HfSe3 in Cmcm, no. 63, under 1 GPa pressure
functional: rev-vdW-DF2
near-Fermi-level density of states (DOS, window half-width ≈ 0.2 eV): 0.202 states/eV per atom

CaRuAs in P4/nmm, no. 129
functional: rVV10
near-Fermi-level density of states (DOS, window half-width ≈ 0.2 eV): 0.793 states/eV per atom
polycrystalline shear modulus in the Voigt-Reuss-Hill approximation: 40.27 GPa
E_Hill: 101.2 GPa
C11: 146.4 GPa
C12: 50.00 GPa
C13: 49.16 GPa

Hf2NbGa in Cmcm
functional: r2SCAN
near-Fermi-level density of states (DOS, window half-width ≈ 0.2 eV): 0.781 states/eV per atom
polycrystalline shear modulus in the Voigt-Reuss-Hill approximation: 53.15 GPa
E_Hill: 140.2 GPa
ν_VRH: 0.320
isotropic aggregate VP: 4.194 km s⁻¹
polycrystalline transverse sound velocity: 2.160 km s⁻¹

V5Al in C2/m, on the lattice of Cr5Al
functional: PBEsol
near-Fermi-level density of states (DOS, window half-width ≈ 0.2 eV): 1.274 states/eV per atom

Cu5Zn2Ga in I4/mmm, no. 139, ε_[110] = +2.4%, uniaxial
functional: r2SCAN
near-Fermi-level density of states (DOS, window half-width ≈ 0.2 eV): 0.262 states/eV per atom
E(ε) − E(0): 0.148 meV atom⁻¹
uniaxial stress σ (positive in tension): 0.564 GPa

NbSeTe, 2D form, at the lattice parameters of MoSeTe
functional: r2SCAN
near-Fermi-level density of states (DOS, window half-width ≈ 0.2 eV): 1.086 states/eV per atom

Ba4AsS3 in Pm-3m, no. 221
functional: LDA
near-Fermi-level density of states (DOS, window half-width ≈ 0.2 eV): 0.541 states/eV per atom

YIr2In in P63/mmc, no. 194, ε_[1-100] = +1.5%, uniaxial
functional: PBEsol
remark: doubtful: the average over energy may be far from the value at the Fermi level itself, and can even change the other way
near-Fermi-level density of states (DOS, window half-width ≈ 0.2 eV): 1.119 states/eV per atom

RbIn2TiCl6 in R3
functional: PBEsol
near-Fermi-level density of states (DOS, window half-width ≈ 0.2 eV): 0.667 states/eV per atom
spin polarisation of the electronic states near the Fermi level: 100 %
maximum site-projected spin moment: 0.872 μB

D019 WIr3 in P63/mmc, no. 194, +2.25% [11-20]/[1-100] shear strain
functional: LDA
near-Fermi-level density of states (DOS, window half-width ≈ 0.2 eV): 0.545 states/eV per atom

La4SnPbGe4 in P4/m, no. 83
functional: SCAN
near-Fermi-level density of states (DOS, window half-width ≈ 0.2 eV): 0.451 states/eV per atom

Sc3C2 in P-3m1, no. 164
functional: r2SCAN
near-Fermi-level density of states (DOS, window half-width ≈ 0.2 eV): 0.330 states/eV per atom
polycrystalline shear modulus in the Voigt-Reuss-Hill approximation: 37.69 GPa
E_Hill: 96.53 GPa
C11: 219.8 GPa
C12: 61.71 GPa
C13: 20.03 GPa

Ti4Ir2Si3Ge in Amm2, no. 38
functional: N12
near-Fermi-level density of states (DOS, window half-width ≈ 0.2 eV): 0.573 states/eV per atom

Cr in Pm-3n, no. 223
functional: PBEsol
near-Fermi-level density of states (DOS, window half-width ≈ 0.2 eV): 0.629 states/eV per atom

Ti3TaTl2C2 in P3m1, at 4.5 GPa
functional: r2SCAN
near-Fermi-level density of states (DOS, window half-width ≈ 0.2 eV): 0.346 states/eV per atom

Fe2ZnSi in P4/mmm, no. 123, ε_[001] = +1.5%, uniaxial
functional: LDA
near-Fermi-level density of states (DOS, window half-width ≈ 0.2 eV): 0.950 states/eV per atom
average band velocity magnitude at EF: 2.756 10⁵ m/s
spin polarisation of the electronic states near the Fermi level: -61.10 %
maximum site-projected spin moment: 0.657 μB
MAE per atom (> 0 for easy axis): 0.028 meV atom⁻¹
K_MCA (> 0 for an easy axis): 0.412 MJ/m³

W2Pd3Pt3 in C222
functional: PBEsol
near-Fermi-level density of states (DOS, window half-width ≈ 0.2 eV): 0.653 states/eV per atom
polycrystalline shear modulus in the Voigt-Reuss-Hill approximation: 121.8 GPa
E_Hill: 320.8 GPa
ν_VRH: 0.316
isotropic aggregate VP: 5.032 km s⁻¹
polycrystalline transverse sound velocity: 2.609 km s⁻¹

ZrAgSn in P-62m, no. 189
functional: LDA
remark: doubtful
near-Fermi-level density of states (DOS, window half-width ≈ 0.2 eV): 0.590 states/eV per atom

WPd2Pt in I4/mmm, +3% biaxial strain in the (001) plane
functional: PBEsol
near-Fermi-level density of states (DOS, window half-width ≈ 0.2 eV): 0.708 states/eV per atom
average band velocity magnitude at EF: 4.005 10⁵ m/s
E(ε) − E(0): 29.58 meV atom⁻¹
average in-plane stress (tensile positive): 9.799 GPa

Mn2Fe3Al4 in P-3m1, no. 164, under 4 GPa pressure
functional: r2SCAN
near-Fermi-level density of states (DOS, window half-width ≈ 0.2 eV): 0.446 states/eV per atom
spin polarisation of the electronic states near the Fermi level: -17.17 %
maximum site-projected spin moment: 3.113 μB

MnCoCd2 in P4/mmm, no. 123
functional: HSE06
near-Fermi-level density of states (DOS, window half-width ≈ 0.2 eV): 0.315 states/eV per atom
spin polarisation of the electronic states near the Fermi level: -27.53 %
maximum site-projected spin moment: 4.338 μB

PuGa in Pm-3m, no. 221
functional: HSE06
near-Fermi-level density of states (DOS, window half-width ≈ 0.2 eV): 1.468 states/eV per atom
spin polarisation of the electronic states near the Fermi level: 64.49 %
maximum site-projected spin moment: 4.979 μB

Li2CaZrAs4 in P4mm, no. 99, biaxially strained by +1.5% in the (110) plane, cell otherwise fixed
functional: optB88-vdW
near-Fermi-level density of states (DOS, window half-width ≈ 0.2 eV): 0.347 states/eV per atom
E(ε) − E(0): 3.724 meV atom⁻¹
average in-plane stress (tensile positive): 1.909 GPa

Ni7Si in Fm-3m, no. 225, +2.4% [111] uniaxial strain, lateral dimensions fixed
functional: r2SCAN
near-Fermi-level density of states (DOS, window half-width ≈ 0.2 eV): 0.900 states/eV per atom
spin polarisation of the electronic states near the Fermi level: -59.77 %
maximum site-projected spin moment: 0.809 μB